At the DFT (r2SCAN) level, a Ga atom (bonded to 4 O at 1.80 to 1.93 Å) in a-InGaO (In:Ga = 1:2) (undefected host, quenched structure no. 8) (remark: such values missed their lab check; a learned potential made the glass) shows a C_Q(⁷¹Ga) of 22.6 MHz and a quadrupolar asymmetry of 0.53.
At the r2SCAN+rVV10 level, an N atom (in C2H6N; bonded to 2 C, and to Ge of the surface) of the adsorbed product of the step Ta(NMe2)5 → Ta(NMe2)4* + NMe2* on adsorbate-free Ge(100) with buckled Ge-Ge dimers in a p(2×2) arrangement (surface concentration Γ = 0.78 nm⁻²) (remark: the product may have lower forms) shows a nitrogen–carbon bond length of 1.45 angstrom, a bond length between adsorbate N and surface Ge of 1.90 angstrom and a z − z(top heavy atom of the adsorbate-free surface) of 1.2 angstrom.
According to RPBE on r2SCAN geometries, Ti diffusing by the vacancy mechanism in cubic PtAl2 in Fm-3m (substituting for Al, as a complex with a vacant Al site) (remark: not checked against measurements; activation energies built on it missed their lab check) has a migration barrier in all three dimensions of 1.05 eV and a highest transition-state energy among the impurity hops, referenced to the ground-state impurity–vacancy complex of 0.92 eV.
At the r2SCAN+rVV10//rev-vdW-DF2 level, the reaction MoH2Cp2* → MoH2(Cp)* + (Cp)* on Mo(321) precovered with 1.8 (Cp) per nm² (A = 1.67 nm²) (remark: the same calculation in rev-vdW-DF2 missed its lab check on clean surfaces' barriers; the barrier may be far too high, as the path may not begin at the reactant's lowest pose) shows a transition-state energy relative to that on the clean surface, both referenced to the gas phase of 1.77 eV.
At the DFT (r2SCAN) level, interstitial Fe in monoclinic HfO2 in P21/c (net spin 3 μB at charge +1 and 2 μB at charge 0) (remark: the carrier changes its orbital on the way; one vibration describes it poorly; from an extrapolated curve; such barriers missed their lab check, and real ones can be far lower) shows a classical barrier for electron capture at charge state +1 (configuration-coordinate diagram) of 0.02 eV.
According to CCSD(T)//ωB97X-D3(BJ), the gas-phase formation of Al(C2H5)(OH)2 and C2H6 from Al(C2H5)2(OH) and H2O by protonolysis (remark: the same calculation in ωB97M-V missed its lab check on activation energies) has a ΔH‡(298 K) relative to separated reactants on the singlet surface of -8.9 kJ mol⁻¹.
According to r2SCAN molecular dynamics, one impact of a neutral 5 eV H atom on bare non-crystalline InGaZnO4 (incident normal to the surface, aimed at a point 0.1 Å from the highest In atom, on a line 1.69 Å from O at the top and 0.10 Å from In 1.2 Å under the top, slab at 0 K) (remark: not checked against measurements; one trajectory, not a mean; a learned potential made the glass) has a KE of reflected H of 4.70 eV, an energy ratio E_1/E_0 of the scattered H projectile of 93.9 %, an angle of emergence of the backscattered H from the normal of 10 deg and a change in flight direction of the H projectile on reflection of 170 deg.
At the r2SCAN with HSE06 band edges + a hydrogenic model with r2SCAN's band mass level, a substitutional Br impurity at the O site (BrO) in cubic SrTiO3 (remark: the host's gap is unsure; this method missed its lab check) shows an ε(+1/0) − E_v of 3.33 eV and an E_c − ε(+1/0) of 0.00 eV.
According to binary-encounter-Bethe (BEB) theory on G0W0 levels//ωB97X-D3(BJ), gaseous In(OAc)3 (name: tris(acetato)indium) (remark: this method missed its lab check) has a maximum of the total ionization cross section σ_ion(E) for electron collisions of 27.1 Å².
According to harmonic transition-state theory on optB88-vdW//rev-vdW-DF2, the reaction Co(tmeda)Cl2* → Co(tmeda)Cl* + Cl* on Co/Si-terminated CoSi(100) precovered with 14.1 Si per nm² (1.56 nm² cell, tmeda: tetramethylethylenediamine) (remark: the same calculation in rev-vdW-DF2 missed its lab check on clean surfaces' barriers; the surface itself rearranges; an adsorbed state may be short-lived; may be too fast, as any rise to the separated fragments isn't counted) has a log10 k_fwd (s⁻¹) at 200 °C of 12.5, a log10 k_fwd (s⁻¹) at 300 °C of 12.6 and a log10 k_fwd (s⁻¹) at 400 °C of 12.7.
At the PBE0-D3(BJ)/SMD//B3LYP-D4 level, the aqueous SiF3-NHBH2 + HF reaction (Si–N cleavage, SiBN cluster model) (3 extra explicit H2O, [etchant] = 1 M, associative pathway) (remark: this method missed its lab check; in ωB97M-V/SMD it lies below a neighboring minimum, so is no barrier from that side) shows a free energy of the third transition state (Si-N bond breaking) with respect to the isolated reactants at 25 °C of 25.9 kJ mol⁻¹.
At the DFT-PBEsol level, the band of the antisymmetric N-H stretch of weakly hydrogen-bonded NH2 bonded to Ga (one mode per cell) at the reacting site after the step N-H* + HfCl4 → N-HfCl3* + HCl on GaN(10-10) surface with each top-layer Ga capped by one NH2 and each top-layer N by one H (simulation cell of 1.0 nm²) (remark: not checked against measurements; the product may have lower forms; rough, from few k-points) shows a per-cell infrared absorption intensity summed over x and y in the surface plane of 190 km/mol.
According to PBE0-D3(BJ)//ωB97X-D3(BJ), the precursor complex in the gas-phase ligand metathesis of GaH2(CH3) with AlH3 giving GaH3 and AlH2(CH3) (spin multiplicity 1) (remark: not checked against measurements) has a ΔH(298 K) relative to separated reactants of -134.8 kJ mol⁻¹.
At the LAK on r2SCAN geometries level, InAlP2 (P-4m2) doped with zinc to 6.8×10²⁰ cm⁻³ (6.25% of the aluminum sites) (neutral dopants arranged periodically in an ordered alloy, fixed undoped r2SCAN cell, without spin-orbit interaction) (remark: not checked against measurements) shows a Fermi level position below the valence band maximum of the undoped host at the same hole concentration with a jellium background of 0.199 eV.
According to rev-vdW-DF2, Hf(NH2)CpCl adsorbed on Hf/N-terminated HfN(100) has a Hf-Cl bond length of the adsorbed species of 2.54 angstrom and a Hf-N bond length of the adsorbed species of 2.23 angstrom.
According to HSE06 on r2SCAN geometries, an O atom (bonded to 2 Ga and 2 Zn; 2.81 Å from the defect) at interstitial H (charge -1; as a hydroxyl; nearest metals Zn at 2.3 Å, Ga at 2.4 Å, Zn at 2.9 Å, Ga at 2.9 Å and Ga at 3.1 Å) in amorphous Ga-Zn oxide (Ga:Zn = 2:1) (remark: such values missed their lab check; a learned potential made the glass; metals trap two of the electrons; includes a lasting rearrangement of the glass) has a ¹⁷O quadrupole coupling constant (C_Q) of 2.35 MHz.
According to DFT (r2SCAN), a-SiOₓ, x = 1.75, with a single Co interstitial (total charge +1, E_F halfway between the band edges, sample mean over cells with the metal at each cell's lowest-energy site) (remark: not checked against measurements; the glass is a bond-switching model) has an insertion energy relative to bulk Co of 3.14 eV and a solution energy with a gas-phase Co atom as reference of -1.48 eV.
At the transition-state theory with Eckart tunneling on PBE0-D3(BJ)//ωB97X-D3(BJ) level, the oxidative addition reaction Pt(CH2CHCH2)2 + H2O → PtH(CH2CHCH2)2(OH) in the gas phase (remark: the same calculation in ωB97M-V missed its lab check on rates; part of the path wasn't followed, so the barrier may be higher; may be far slower at low pressure) shows a decadic logarithm of the reaction rate constant in cm³ per molecule per second at 100 °C in the high-pressure limit of -39.6, a decadic logarithm of the reaction rate constant in cm³ per molecule per second at 200 °C in the high-pressure limit of -33.9, a decadic logarithm of the reaction rate constant in cm³ per molecule per second at 300 °C in the high-pressure limit of -30.1 and a decadic logarithm of the reaction rate constant in cm³ per molecule per second at 400 °C in the high-pressure limit of -27.5.
At the hybrid DFT (HSE06) level, a substitutional Ge impurity at the Ga site next to a substitutional Zn impurity at the Ga site (GeGa–ZnGa) in beta-Ga2O3 (most stable configuration of each charge state) (remark: the supercell may bias an open shell's anisotropy; not checked against measurements) shows a min eig(P_ij), elastic dipole tensor, q = +1, E_F − E_VBM = 0 (positive for expansion) of 0.1 eV, a median eigenvalue of P_ij for q = +1 and E_F = E_v (positive = lattice expansion) of 3.7 eV and a largest elastic dipole eigenvalue at charge +1, Fermi energy at the valence-band maximum (positive if the lattice expands) of 5.8 eV.
According to r2SCAN on r2SCAN+rVV10 geometries, a surface O atom (bonded to 2 Ta; 1.9 Å below the adsorbate-free surface's top heavy atom) beside the adsorbed product of the step O-H* + O-Ta(NMe2)4* → (O)2Ta(NMe2)3* + HNMe2 (earlier: Ta(NMe2)5 binds at O-H and loses NMe2 as HNMe2) on a-Ta2O5 with OH coverage of 4.7 nm⁻² (surface concentration Γ = 0.79 nm⁻²) (remark: one small patch, and a learned potential made the glass; the surface is metastable, as it has a lower form; the product may have lower forms) has an O Bader charge (ground state) of -1.19 e and a Bader charge of O with the core hole (hole charge included) of -0.73 e.
At the r2SCAN+rVV10 on rev-vdW-DF2 geometries level, an ordered monolayer of the sulfonic acid C6H6O3S (R-SO3H → RSO3* + H*, R = phenyl, H* on a surface anion) on bare rutile GeO2(110) (4.2 molecules per nm², 3 per cell) (remark: not checked against measurements; sensitive to the slab's thickness; not every molecule is bonded to the surface; protons moved, so the layer isn't quite the equation's product) shows a monolayer formation energy per molecule from the uncoated substrate and the vapor (negative values favorable) of -2.29 eV.
According to optB88-vdW//rev-vdW-DF2, the reaction SiClI2* → SiI2* + Cl* on Si-terminated Mo5Si3(110) (remark: not checked against measurements) has a reaction energy E_rxn, non-interacting separate adsorbates of -0.77 eV.
According to r2SCAN on HSE06 geometries, a substitutional F impurity at the O site next to a substitutional Y impurity at the Al site (FO–YAl) in alpha-Al2O3 in R-3c (charge 0, spin 1/2, about C1 symmetry, nucleus: O with 4 Al at 1.85 to 1.96 Å, 3.53 Å from the atom with the most spin) (remark: this charge is never the stable one) has a ¹⁷O nuclear quadrupole coupling e²Qq/h of 1.73 MHz and a net unpaired spin inside the atomic Voronoi polyhedron of 0.042 electrons.
At the ωB97M-V/SMD//B3LYP-D4 level, the aqueous cleavage of the In-O bond of In(OH)2(H2O)-OIn(OH)2(H2O) (a cluster model of In2O3) by NH2OH (by its O) (3 further explicit waters, etchant at 1 mol/L, a path on which the metal first binds the new group) (remark: this method missed its lab check; includes the metal's uptake of water; the metal may hold too few waters; forms with a further bridge, which can be much lower, were left out) shows a ΔG of the reactant complex vs. separated reactants (25 °C) of -39.6 kJ mol⁻¹, a ΔG of TS1 for In-N bond formation at 25 °C with respect to the separate reactants of -33.5 kJ mol⁻¹, a Gibbs free energy of the first intermediate (bond intact, new non-water ligand on the metal) relative to the separated reactants at 25 °C of -66.2 kJ mol⁻¹, a free-energy barrier height of TS2 vs. free reactants (In–O made, In–N broken), 25 °C of -23.0 kJ mol⁻¹, a relative free energy of the bond-intact second intermediate bearing a new non-aqua ligand on the metal (25 °C, sum of isolated reactants set to zero) of -49.6 kJ mol⁻¹ and a Gibbs free energy change from the separated reactants to the product complex at 25 °C of -23.9 kJ mol⁻¹.